Simulation summary

r2SCAN predicts that Al2CO (aluminum monoxycarbide) in Pna21 has a ΔE_f of -1.43 eV/atom.
r2SCAN gives ThTaN3 in R3c a ΔE_f of -1.70 eV/atom.
PBEsol predicts that Sc2CoNi3Sn2 in Pn-3m has a ΔE_f of -0.55 eV/atom.
r2SCAN gives Sc4NiPt6Ga6 in Im-3m a ΔE_f of -1.00 eV/atom.
PBE gives RbMnBr2Cl2 in R-3 a ΔE_f of -1.21 eV/atom.
r²SCAN+rVV10 predicts that RbSrCaCl5 in P21/c has a ΔE_f of -2.76 eV/atom.
r2SCAN predicts that CeRe4B4 in P42/nmc has a ΔE_f of -0.25 eV/atom.
r²SCAN+rVV10 gives Ga3Te3I2Br in P31m a ΔE_f of -0.53 eV/atom.
r2SCAN predicts that CsZn4TlSb4 in I4 has a ΔE_f of -0.16 eV/atom.
r2SCAN predicts that SrAu2Ge2 in I4/mmm has a ΔE_f of -0.45 eV/atom.
PBE gives MoCr2C2N in R-3m a ΔE_f of -0.11 eV/atom.
r2SCAN gives K2CdAu2(CN)6 in C2/m a ΔE_f of 0.07 eV/atom.
PBE predicts that CdSnAs2 (cadmium tin arsenide) in Pna21 has a ΔE_f of -0.13 eV/atom. Experiment gives CdSnAs2 (I-42d) a formation enthalpy of -60.7 kJ/mol.
r2SCAN predicts that Ag3SCl in R3 has a ΔE_f of -0.32 eV/atom.
PBE gives LuCl3 in Immm a ΔE_f of -2.25 eV/atom. As measured, LuCl3 (C2/m) has a formation enthalpy of -227.8 kcal/mol (298 K, solution calorimetry).
r2SCAN predicts that Fe4IrAl8 in I4/mmm has a ΔE_f of -0.37 eV/atom.
r²SCAN+rVV10 predicts that Cs4SnSeCl4 in C2/m has a ΔE_f of -1.88 eV/atom.
r2SCAN gives ordered W0.5Mo0.5O3 in Pc (no spin) a ΔE_f of -2.18 eV/atom.
HSEsol gives MgZn2BeTe4 in P-42m a ΔE_f of -0.64 eV/atom.
vdW-DF-cx predicts that LiCu2TaSe4 in P-42m has a ΔE_f of -0.61 eV/atom.
r2SCAN predicts that Ce2YScO6 in P21/c has a ΔE_f of -3.74 eV/atom.
PBE predicts that HoCo2Si2 in I4/mmm has a ΔE_f of -0.83 eV/atom.
r2SCAN predicts that MnAs8Te in P21/m has a ΔE_f of -0.09 eV/atom.
r²SCAN+rVV10 predicts that Cs2PdAs2 in Cmcm has a ΔE_f of -0.45 eV/atom.